Simulation summary

## titanium(IV) carbide [Fm3̄m, No. 225], Sᵢ, S kicks out one C and occupies its site, S₂ partial pressure of 1 bar, neglecting compound formation
r2SCAN+rVV10 on rescaled r2SCAN geometries results
remark: not checked against measurements; the lowest interstitial has a host atom off its site, which may take a high barrier to reach; in the undisturbed crystal it would dissolve less, bind to vacancies much more strongly and perhaps move faster
common logarithm of the equilibrium S-to-host atom ratio in solid solution at 100 °C: -36.3
common logarithm of the equilibrium S-to-host atom ratio in solid solution at 400 °C: -22.0
common logarithm of the equilibrium S-to-host atom ratio in solid solution at 800 °C: -15.2

## wolfram [Pm3̄n, No. 223], Sᵢ, p(H₂S) = p(H₂) = 1 bar, assuming no compound formation
RPBE on rescaled r2SCAN geometries results
remark: not checked against measurements
common logarithm of the equilibrium S-to-host atom ratio in solid solution at 100 °C: -59.5
common logarithm of the equilibrium S-to-host atom ratio in solid solution at 400 °C: -34.3
common logarithm of the equilibrium S-to-host atom ratio in solid solution at 800 °C: -22.6